DFT results

[r²SCAN+rVV10] hydroxylated rutile SnO2(110), with 4.7 terminal OH and 4.7 bridging OH per nm², reaction O-H* + O-Sn(iPr)(NMe2)2* → (O)2Sn(iPr)(NMe2)* + HNMe2 (later ligand exchange; following O-H* + Sn(iPr)(NMe2)3 → O-Sn(iPr)(NMe2)2* + HNMe2; the grafted Sn is bonded to one O of the surface), 1.29 nm² cell (remark: sensitive to the slab's thickness): zero-point energy correction to the reaction energy to the separated products = 0.03 eV
[r²SCAN+rVV10] fluorinated (111) surface of cubic bixbyite In₂O₃, 3.4 F atoms/nm², ligand transfer F* + AlCl(CH3)2 → CH3* + AlFCl(CH3), which hands CH3 to a top In atom (originally bonded to 3 O and 3 F; already with 1 CH3 in place of as many F), 1.78 nm² cell (remark: the ligand ends on another atom): ΔZPE of reaction (separated reactants → separated products) = 0.02 eV
[r²SCAN+rVV10] amorphous HfO2, reaction Hf-O + H2S → Hf-SH + H-O of one molecule with one Hf-O bond, at one 2.48 Å bond picked as typical, with the attacked Hf bonded to 7 O, and the leaving O to 3 Hf at angles of 96° and 138° to the bond (remark: a learned potential made the glass; other bonds change too; the molecule falls apart with no barrier; the attacked bond doesn't fully break; includes a lasting rearrangement of the glass): change in zero-point energy on reaction (from the free molecule and the empty glass) = 0.21 eV
[r²SCAN+rVV10] clean Ge(001)-2×1, reaction SnCl2(g) → SnCl2* (addition to dangling bonds; the Sn atom bridges the two sites) at the two atoms of one dimer (bare Ge and bare Ge), 2.56 nm² cell: zero-point energy correction to the reaction energy from the separated reactants to the product = 0.03 eV
[r²SCAN+rVV10] non-crystalline ZrF₄, ligand transfer F* + Hhfac → hfac* + HF, which hands hfac to a top Zr atom (originally bonded to 6 F), 1.39 nm² cell (remark: one site of one small amorphous model; other bonds change too): ΔZPE of reaction (separated reactants → separated products) = -0.09 eV
[r²SCAN+rVV10] bare TaC(100), etch step SF6(g) → 2 F (each on 1 Ta) + SF4 (on 1 Ta), where the SF4 is held only through its F, with no bond from its S to the surface (SF6 breaking its S-F bond), 1.29 nm² cell: zero-point energy correction to the reaction energy, from separated reactants to product = -0.11 eV
[r²SCAN+rVV10] amorphous Si3N4 with 4.3 NH2 and 4.3 NH per nm², etch step (*N)3Si(NH2) + HCl(g) → (*N)3SiCl + NH3(g) (HCl replacing NH2), at the Si that starts bonded to N at 1.73, N at 1.73, N at 1.79 and N at 1.79 Å, whose 1.73 Å bond breaks, 1.16 nm² cell (remark: its edge-sharing tetrahedra may be unusually reactive; one patch of a glass that a learned potential made; one site of one small amorphous model; the surface is metastable, as it has a lower form): ΔZPE of reaction (isolated reactants to isolated products) = 0.06 eV
[r²SCAN+rVV10] α-AlF3(01-12) with one added AlF3 unit, ligand transfer F* + Hhfac → hfac* + HF, which hands hfac to the added Al atom (originally bonded to 5 F), 1.92 nm² cell (remark: the product has a lower form): ΔZPE of reaction (separated reactants → separated products) = -0.11 eV
[r²SCAN+rVV10] Cl-covered Si₀.₅Ge₀.₅(100) surface (2×1, 1 Cl on each dimer atom), etch step (*Ge)GeCl3 + *Si-Cl → *Ge-*Si + GeCl4(g), where the two that stay were already bonded before the step (GeCl4 leaving, with a neighbour's Cl; once the site has reacted with 2 HCl), at the Ge that starts bonded to Cl at 2.15, Cl at 2.15, Cl at 2.16 and Ge at 2.49 Å, whose 2.49 Å bond breaks, 1.22 nm² cell (remark: includes the strain of a crowded layer; may include the relief of strain in an etched pit; one random arrangement of the alloy): zero-point correction to the reaction energy to the separated products = -0.05 eV
[r²SCAN+rVV10] H-terminated Si(111) (one H per surface Si atom), etch step (*Si)GeH2Cl + H(g) → *Si• + GeH3Cl(g) (H• breaking the last Ge-Si back bond, from the Ge side), 1.15 nm² cell: ΔZPE of reaction (isolated reactants to isolated products) = 0.18 eV
[r²SCAN+rVV10] clean (001) surface of anatase TiO₂, etch step *TiBr3 + HBr(g) → *TiBr3-Br + H (on 1 O), where Br is shared with Ti (HBr splitting its H-Br bond; once the site has reacted with 3 HBr), 1.28 nm² cell (remark: other bonds change too; the product isn't quite the equation's; the surface is metastable, as it has a lower form): zero-point energy correction to the reaction energy, from separated reactants to product = 0.16 eV
[r²SCAN+rVV10] non-crystalline Hf₂Si₂O₅N₂, reaction Si-O + HBr → Si-Br + H-O of one molecule with one Si-O bond, at one 1.6 Å bond picked for a low transition state and for a low product, with the attacked Si bonded to 3 O and 1 N, and the leaving O to 1 Si and 1 Hf at an angle of 137° to the bond (remark: a learned potential made the glass; other bonds change too; the attacked bond doesn't fully break): change in zero-point energy on reaction (from the free molecule and the empty glass) = 0.16 eV
[r²SCAN+rVV10] amorphous Si₂N₂O with NH₂, OH and NH surface densities of 1.7, 3.4 and 3.4 nm⁻², respectively, etch step (*O)SiF3 + HCl(g) → *OH + SiClF3(g) (HCl breaking the last Si-O back bond; once the site has reacted with 2 HF; the site also has a dative bond to *NH2), at the Si that starts bonded to F at 1.64, F at 1.64, F at 1.67, N at 1.75 and O at 1.77 Å, whose 1.77 Å bond breaks, 1.18 nm² cell (remark: its edge-sharing tetrahedra may be unusually reactive; one patch of a glass that a learned potential made; one site of one small amorphous model; the reference surface relaxed to a lower form; the surface is metastable, as it has a lower form): ΔZPE of reaction (isolated reactants to isolated products) = 0.06 eV
[r²SCAN+rVV10] fluorinated α-Al2O3(0001), with 15.3 F per nm², ligand transfer F* + SnCl4 → Cl* + SnFCl3, which hands Cl to a top Al atom (originally bonded to 3 O and 3 F), 1.37 nm² cell (remark: a surface atom is also pulled from its site; the product has a lower form): ΔZPE of reaction (separated reactants → separated products) = -0.03 eV
[r²SCAN+rVV10] non-crystalline Na₂Si₂O₅, reaction Na-O + H2 → Na-H + H-O of one molecule with one Na-O bond, at one 2.24 Å bond picked as typical, with the attacked Na bonded to 5 O, and the leaving O to 1 Si and 3 Na at angles of 86°, 116° and 120° to the bond (remark: a learned potential made the glass; other bonds change too; the attacked bond doesn't fully break; includes a lasting rearrangement of the glass): change in zero-point energy on reaction (from the free molecule and the empty glass) = 0.17 eV